Calculated properties

Q: What does transition-state theory on r2SCAN+rVV10 (no better than guessing on published processes) give for the initial uptake of tetrakis(dimethylamido)hafnium after the inhibitor butanoic acid (100 Pa; a full layer wherever it stays) on clean W(110) vs. a-Si3N4 bearing 4.3 NH2/nm² and 4.3 NH/nm² (precursor at 10 Pa) (remark: this method missed its lab check on sticking probabilities; first steps on ideal surfaces, not a film's selectivity; one patch of a glass that a learned potential made; the slab has a lower form; this approach missed its lab check on selectivity; uptake on Si3N4 may be too low; uptake on W(110) is rough)?
A: The log10(R_W(110)/R_Si3N4) for uptake at 150 °C is 51.3, the log10(R_W(110)/R_Si3N4) for uptake at 250 °C is 41.5 and the log10(R_W(110)/R_Si3N4) for uptake at 350 °C is 34.8.